DFT results

1. tetragonal SrTiO3, strontium-site molybdenum, on 1 of 8 sublattice sites: r²SCAN+rVV10 (remark: doubtful: the moment doesn't fit the electron count, so bands are partly filled on this k-mesh) net spin magnetization integrated over the cell 3.806 μB, largest on-site spin moment 2.035 μB
2. La2Co3RuGe4 [C222], cobalt-site rhodium (site 2 of 3), on 1 of 9 sublattice sites: GGA-PBEsol (remark: doubtful) net spin magnetization integrated over the cell 2.407 μB
3. Mg4Zn4S5Se3 [P3m1], zinc-site indium (site 4 of 4), on 1 of 12 sublattice sites: r²SCAN+rVV10 (remark: doubtful) net spin magnetization integrated over the cell 0.000 μB, largest on-site spin moment 0.000 μB
4. TaMoReSe6, Br substituting for Se (next to 1 Mo and 2 Re) in a sheet, 1 in 18: DFT-LDA net spin magnetization integrated over the cell 0.977 μB, largest on-site spin moment 0.321 μB
5. KAgSiF6 [P312], neutral interstitial oxygen, 27 atoms/cell: PBEsol+SOC net spin magnetization integrated over the cell 1.978 μB, largest on-site spin moment 0.864 μB, maximum magnitude of the site-projected orbital moment 0.469 μB
6. Hf4CrN3 [P63/mmc], nitrogen-site carbon (site 2 of 2), doped with 16.7% carbon: HSE06 hybrid DFT (remark: doubtful) net spin magnetization integrated over the cell 5.362 μB
7. MgMnPd14 [P4/mmm], neutral Pd vacancy (site 4 of 5), 32-atom cell: r2SCAN meta-GGA (remark: doubtful) net spin magnetization integrated over the cell 13.88 μB
8. hexagonal LiO, lithium-site lead (site 1 of 2), on 1 of 36 sublattice sites: r2SCAN meta-GGA net spin magnetization integrated over the cell 1 μB, largest on-site spin moment 0.084 μB
9. K2ZrF6 [C2/c], fluorine-site oxygen (5-fold site), on 1 of 24 sublattice sites: r²SCAN+D3(BJ)-ATM net spin magnetization integrated over the cell 1 μB, largest on-site spin moment 0.849 μB
10. ilmenite ZnSnO3, tin-site iron, on 1 of 8 sublattice sites: r2SCAN meta-GGA net spin magnetization integrated over the cell 4 μB, largest on-site spin moment 3.414 μB
11. HfO2 [P42/nmc], Ir substituting for Hf, 1 in 8: LMBJ net spin magnetization integrated over the cell 1 μB, largest on-site spin moment 0.811 μB
12. α-GeTe [R3m], germanium-site chromium, doped with 3.7% chromium: Hartree-Fock net spin magnetization integrated over the cell 4 μB, largest on-site spin moment 3.807 μB
13. AcZn2PN4 [I-42m], neutral P vacancy, 32-atom cell: PBEsol+SOC net spin magnetization integrated over the cell 4.954 μB, largest on-site spin moment 0.610 μB, maximum magnitude of the site-projected orbital moment 0.006 μB
14. cubic Laves phase TiCo2, cobalt-site iron, on 1 of 16 sublattice sites: optB88-vdW (remark: doubtful) net spin magnetization integrated over the cell 0.631 μB
15. AlBrI2 [Cm], neutral vacant aluminum site, 36 atoms/cell: r²SCAN+D3(BJ) (remark: doubtful) net spin magnetization integrated over the cell 0.328 μB, largest on-site spin moment 0.041 μB
16. ZnInAlTe4 [I-4], indium-site zirconium, on 1 of 5 sublattice sites: r2SCAN meta-GGA net spin magnetization integrated over the cell 1 μB, largest on-site spin moment 0.631 μB
17. langasite-type Ba3Ga3Si2NbO14, silicon-site antimony, on 1 of 4 sublattice sites: r²SCAN+rVV10 net spin magnetization integrated over the cell 1 μB, largest on-site spin moment 0.269 μB
18. Mg2Cd3STe4 [Cm], cadmium-site copper (site 1 of 3), on 1 of 9 sublattice sites: r²SCAN+rVV10 (remark: doubtful: the moment doesn't fit the electron count, so bands are partly filled on this k-mesh) net spin magnetization integrated over the cell 0.502 μB, largest on-site spin moment 0.140 μB
19. WSnS4 [P-3m1], sulfur-site phosphorus (site 3 of 4), on 1 of 24 sublattice sites: GGA-PBEsol (remark: doubtful) net spin magnetization integrated over the cell 0.336 μB, largest on-site spin moment 0.136 μB
20. Rb2FeSe2O6 [R-3m], neutral iron-on-selenium antisite, 44 atoms/cell: MS0 (remark: doubtful: the moment doesn't fit the electron count, so bands are partly filled on this k-mesh) net spin magnetization integrated over the cell 21.08 μB, largest on-site spin moment 3.883 μB
21. CrVP2O8F2 [P-1], neutral vacant fluorine site, 28 atoms/cell: r²SCAN+rVV10 net spin magnetization integrated over the cell 7 μB, largest on-site spin moment 2.476 μB
22. Na2LaTlI6 [R3], neutral vacant sodium site (site 2 of 2), 30 atoms/cell: r2SCAN meta-GGA net spin magnetization integrated over the cell 1 μB, largest on-site spin moment 0.200 μB
23. CdZn2Te3 [C2221], B substituting for Zn (site 2 of 2), 1 in 8: r2SCAN meta-GGA (remark: doubtful) net spin magnetization integrated over the cell 0.111 μB, largest on-site spin moment 0.031 μB
24. CuZn2AlS4 [I-42m], aluminum-site lead, on 1 of 5 sublattice sites: r2SCAN meta-GGA net spin magnetization integrated over the cell 1 μB, largest on-site spin moment 0.131 μB